Computed values

## K₂AgSb₃O₉ (space group Pn-3), W_{Sb}, Δμ at the growth limit of lowest defect ΔH_f
r2SCAN with HSE06 band edges results
remark: further charges may be stable
formation energy for E_F in the middle of the band gap: 0.78 eV

## PbAu₂F₈ (space group I422), Mössbauer signal from 197Au nuclei
r2SCAN results
ΔE_Q(Au): -2.33 mm/s
V_zz at the Au nucleus: -22.0 ×10²¹ V/m²
EFG asymmetry parameter η at the Au site: 0.04

## CaLaB (space group Cmcm)
r2SCAN results
E_coh per atom: 4.25 eV per atom
density of states at the Fermi energy: 0.80 per eV per atom
bare electronic specific heat coefficient γ: 5.64 mJ/(mol K²)
D_calc: 3.74 g/cm^3

## Co₅Al₃ (space group Cmmm)
r2SCAN + SOC results
magnetocrystalline anisotropy (MCA): 0.017 meV per magnetic atom
anisotropy field B_a: 0.49 T

## EuCdP₂O₇ (space group P-1)
r2SCAN results
4f orbital population per Eu atom (occupied states): 6.9

## Ti₃VAl₂ (space group Cmmm)
r2SCAN results
spin-wave stiffness coefficient: 1030 meV Å²
exchange stiffness constant: 3.5 pJ/m

## BaNi2Ir (space group R-3m)
r2SCAN results
V_zz at the Ni nucleus: -0.48 ×10²¹ V/m²

## TiFeRh₂ (space group P4/mmm)
r2SCAN + SOC results
orbital contribution to the Fe magnetic moment with spins oriented along the c axis: 0.055 Bohr magnetons
Fe orbital magnetic moment (spin quantization axis along a): 0.058 Bohr magnetons

## Y₅Ir₂O₁₂ (space group C2/m)
HSE06 results
calculated band gap E_g: 1.0 eV

## Eu₃Sc₂O₇ (space group Cmc2₁)
r2SCAN results
average Bader charge of Eu: 1.92 e
average Bader charge of Sc: 2.07 e
average Bader charge of O: -1.41 e

## AlGeO₃ (space group P-31m), C_{O}, Δμ at the growth limit of lowest defect ΔH_f
r2SCAN with HSE06 band edges results
formation energy E_f of the defect with charge +4 for a Fermi level at the top of the valence band: 2.44 eV

## amorphous Fe72Zr13P9Co6
r2SCAN results
remark: a learned potential made the glass; the density missed its lab check
mean coordination by solid-angle shells: 12.346
mean bond length by solid-angle shells: 2.659 Å

## PbSb₂Te₄ (space group R-3m)
r2SCAN + SOC results
remark: The undoped crystal's own electrons and holes change the coefficient by 10 μV/K or more up to 10¹⁸ per cm³ at 300 K, up to 10¹⁹ at 600 K and up to 10²⁰ at 900 K, and the second set's often at heavier doping and lower temperature too. Those values hang on the gap, and on giving electrons and holes the same relaxation time. r2SCAN can close a real gap. HSE06 gives these bands a gap of 0.12 eV
S_undoped(300 K) with DOS scattering: -10 μV/K
S_undoped(600 K) with DOS scattering: -14 μV/K
S_undoped(900 K) with DOS scattering: -17 μV/K

## Ba₂(BO₃)Br (space group P-3m1), Br_{O}, Δμ at the growth limit of lowest defect ΔH_f
r2SCAN with HSE06 band edges results
formation energy for E_F in the middle of the band gap: 1.68 eV

## CdO (space group Fm-3m), interstitial H, in the growth that favours it most
r2SCAN with HSE06 band edges results
formation energy E_f of the defect with charge +1 for a Fermi level at the top of the valence band: -0.71 eV
formation energy E_f of the defect with charge 0 for a Fermi level at the top of the valence band: 0.18 eV

## BaCeO₃ (barium cerate) (space group Imma)
r2SCAN results
hole polaron effective mass: 3.8 mₑ

## TiCrMn (space group Imma)
r2SCAN results
Weiss constant θ: 129 K
magnon band width: 595 meV
spin-wave stiffness coefficient: 1070 meV Å²
exchange stiffness constant: 9.4 pJ/m

## C2/m CuAl(10-1) on Cm B4C(010)
r2SCAN+rVV10 results
potential step due to the interface dipole: -0.24 eV

## Ba₂ZrIrO₆ (space group Fm-3m)
r2SCAN results
Ir-site μ_spin magnitude (incl. SOC): 0.07 Bohr magnetons
net spin moment with SOC: 0.15 μB per formula unit

## Sr₃GeO (space group Pnma), holes
r2SCAN + SOC results
remark: The undoped crystal's own electrons and holes change the coefficient by 10 μV/K or more up to 10¹⁸ per cm³ at 600 K and up to 10¹⁹ at 900 K, and the second set's often at heavier doping and lower temperature too. Those values hang on the gap, and on giving electrons and holes the same relaxation time. r2SCAN usually makes a gap too narrow. HSE06 gives these bands a gap of 0.70 eV
Seebeck coefficient (1e+21 cm⁻³ doping, 600 K): 57 μV/K

## CoPt3 (space group Pm-3m), neutral Pt vacancy, Pt-rich
r2SCAN results
remark: ends as Co on Pt's site, 4.7 Å from a vacancy of Co
total magnetic moment change ΔM: -1.2 Bohr magnetons

## TlGdTe₂ (space group R-3m)
r2SCAN + SOC results
magnetocrystalline anisotropy K: 0.13 MJ/m³
magnetocrystalline anisotropy (MCA): 0.11 meV per magnetic atom

## C₁₂H₁₀Cl₂HgN₂O₄ (space group P-1)
r2SCAN+rVV10 results
S_vib(50 K): 62 J/(mol K)

## LiGaW₂O₈ (space group P2/c), N_{O}, Wyckoff position 4g (0.39, 0.12, 0.91), chemical potential limit giving the lowest defect formation energy
r2SCAN with HSE06 band edges results
formation energy E_f of the defect with charge +2 for a Fermi level at the top of the valence band: -0.27 eV

## RbPbPS₄ (space group P2₁2₁2₁), T = 300 K
r2SCAN+rVV10 results
v_median of heat carriers along the axis of largest κ: 1.2 km/s

## α-quartz germanium dioxide (space group P3₁21), P_{Ge}–F_{O}
HSE06 results
remark: shallow levels aren't counted
highest stable charge state: 2 e

## Na3Cd2TcO6 (space group C2/m)
r2SCAN shifted to the HSE06 gap results
real part of the complex refractive index at 589 nm: 1.30

## NaCeAu₂P₂ (space group P-3m1)
r2SCAN results
V_zz at the Au nucleus: 51.0 ×10²¹ V/m²
EFG asymmetry parameter η at the Au site: 0.00

## hcp Ir (space group P63/mmc)
r2SCAN results
V_zz at the Ir nucleus: 1.44 ×10²¹ V/m²
EFG asymmetry parameter η at the Ir site: 0.00
Ir quadrupolar coupling constant C_Q (absolute value): 28.4 MHz
highest nuclear quadrupole resonance frequency of iridium: 14.2 MHz

## C₃₂H₁₆Cl₂N₈Sn (space group P-1)
r2SCAN+rVV10 shifted to the HSE06 gap results
real part of the complex refractive index at 589 nm: 0.67

## FrIrTeO₆ (space group Imma)
r2SCAN results
V_zz at the Ir nucleus: -30.9 ×10²¹ V/m²
EFG asymmetry parameter η at the Ir site: 0.43
Ir quadrupolar coupling constant C_Q (absolute value): 609 MHz
highest nuclear quadrupole resonance frequency of iridium: 314 MHz

## F-43m InAs(100) on I-42d MgGeAs2(001)
r2SCAN+rVV10 with HSE06 band edges results
remark: not checked against measurements
band offset VBM(film) − VBM(substrate): 0.21 eV